First-principles data

According to r²SCAN+rVV10, In3TaSe4 [I-43m] has an enthalpy of formation of -0.54 eV atom⁻¹.
According to r2SCAN, V₂WCr [No. 225] has an enthalpy of formation of 0.02 eV atom⁻¹.
At the PBEsol level, ZnNiB₂O₅ [No. 2] shows a ρ_calc of 4.45 g/cm3 and a signed distance to the hull of all other phases (positive above) of 139 meV per atom.
At the r2SCAN level, AlTi₃₅N₄₀ [No. 99] shows a magnetic moment per atom of 0.00 Bohr magnetons per atom.
According to r2SCAN, cobalt sesquioxide (Co₂O₃) [No. 70] has a modulus of rigidity of 115 GPa and a Young's modulus of 288 GPa.
According to r2SCAN, CaLu2Rh2GeSi2 [Cmc21] has a magnetic moment per atom of 0.00 Bohr magnetons per atom.
At the r2SCAN level, GdBeAlO4 [Pnma] shows a largest atom-resolved magnetic moment of 6.82 μB, a spontaneous magnetization of 0.00 T and an energy change from FM to the most stable non-FM ordering of -1 meV per magnetic atom.
At the DD-r²SCANH with spin-orbit coupling level, KNa₂Cu₂AgP₂ [No. 13] shows a DD-r2SCANH minimum direct gap minus fundamental gap of 0.03 eV.